Q: What does r²SCAN give for the point defect Lu_Sr (7-fold site) in HgPb₂Sr₄ (R-3m) (site fraction 1/16)?
A: The lattice parameter a is 5.669 Å, the c is 27.90 Å, the mean dopant–neighbour distance over the 7 closest atoms is 3.310 Å and the ΔV_atom/V_atom is -1.992 %.

Q: What does PET-OMat-S (machine-learned potential) give for the (1 0 0) surface plane of Ga₂Hf (Cmmm) (film thickness 7.9 Å)?
A: The surface energy γ is 1.43 J/m².

Task: estimate the PET-OMat-S (machine-learned potential) result for the point defect Ru_Ir in IrMgNbNi (F-43m) (site fraction 1/8).
Answer: energy of substitution 0.68 eV

Task: estimate the HSE06 result for ordered Sr₀.₅Ca₀.₅Si₂ (P-3m1).
Answer: DOS within ~0.4 eV of EF 0.131 states/eV per atom

Q: What does vdW-DF-cx give for the (1 1 0) surface plane of InNb₂Ru₃ (P4/mmm) (film thickness 9.0 Å) (remark: doubtful: it includes the strain energy of another functional's geometry)?
A: The surface energy γ is 2.18 J/m².

Task: estimate the r²SCAN result for a freestanding sheet of copper aluminum ditelluride (CuAlTe₂).
Answer: EA 3.32 eV

Task: estimate the RS-DDH result for the point defect As_S (site 2 of 3) in Cd₆S₅Se (P1) (site fraction 1/15) (remark: doubtful).
Answer: computed largest Eg near the Fermi energy 1.038 eV

Q: What does r²SCAN give for the point defect Mo_V in B₂V₂Zr (I4/mmm) (site fraction 1/10)?
A: The lattice parameter a is 3.430 Å, the c is 9.990 Å, the mean dopant–neighbour distance over the 8 closest atoms is 2.419 Å and the ΔV_atom/V_atom is 1.005 %.

Task: estimate the PBEsol result for As₂BaNbNi (I-4m2).
Answer: DOS within ~0.4 eV of EF 0.733 states/eV per atom

Q: What does r²SCAN give for the (0 0 1) surface plane of rock-salt americium phosphide (film thickness 8.4 Å)?
A: The surface energy γ is 0.81 J/m².

Task: estimate the r²SCAN result for Cd substituting for Sn in Ti3Sn (Pm-3m) (1 in 8).
Answer: energy of substitution 1.24 eV

Q: What does PBEsol give for the point defect V_Ni (q = 0) in Mg₄NiRh (P4/mmm) (24-site supercell, all Δμ = 0 relative to the elemental phases)?
A: The formation enthalpy is 0.72 eV.

Q: What does r²SCAN give for HfO₈Sr₆ (Fm-3m) (remark: doubtful)?
A: The orientationally averaged effective hole mass (harmonic average) is 1.352 m0.

Q: What does r²SCAN give for a neutral Ge-on-Sn antisite (4-fold site) in La2Ir4Sn3Ge (P-4m2) (30-atom cell)?
A: The DOS within ~0.4 eV of EF is 0.527 states/eV per atom.

Q: What does r²SCAN give for GeNi₂PY (I4mm)?
A: The lattice parameter a is 3.934 Å and the c is 9.612 Å.

Task: estimate the r²SCAN result for a film, in (001) orientation, of Ge₆Ta₂Ti (thickness ≈ 14 Å, indexed as {0001} in the underlying hexagonal cell, Mo substituted for the outermost Ta).
Answer: vacuum work function 4.51 eV

Q: What does LDA give for GeS₃Sc₆Se₂ (C2/m)?
A: The DOS within ~0.4 eV of EF is 0.473 states/eV per atom.

Task: estimate the HSE06 result for the point defect V_N (q = 0) (site 2 of 4) in GeN₄Si₂ (P2₁/m) (28 atoms per supercell).
Answer: computed largest Eg near the Fermi energy 1.804 eV and computed energy gap between occupied and unoccupied states 0.000 eV

Task: estimate the MACE-MPA-0 (machine-learned potential) result for PdNi5Se8 (F-43m).
Answer: B0 91 GPa

Q: What does HSE06 give for the (001) surface of Zr2MoSi6 (C222) (13.4 Å film)?
A: The computed E_gap is 0.00 eV.

Task: estimate the vdW-DF-C09 result for CdN₃TaZn (C2/m) (remark: doubtful).
Answer: orientationally averaged effective hole mass (harmonic average) 0.575 m0

Q: What does r²SCAN give for BFe₂Rh₆ (Fm-3m)?
A: The DOS within ~0.4 eV of EF is 0.663 states/eV per atom, the DOS spin polarization near EF is 16.40 % and the largest atomic spin magnetic moment is 3.575 μB.

Q: What does LDA give for the point defect Pb_Sb (4-fold site) in AsBa₂Cu₄Sb₃ (C222) (site fraction 1/9)?
A: The DOS within ~0.4 eV of EF is 0.340 states/eV per atom.

Q: What does r²SCAN give for the point defect Se_F (2-fold site) in AgF₄Pd (C2/c) (site fraction 1/16)?
A: The energy of substitution is 1.27 eV.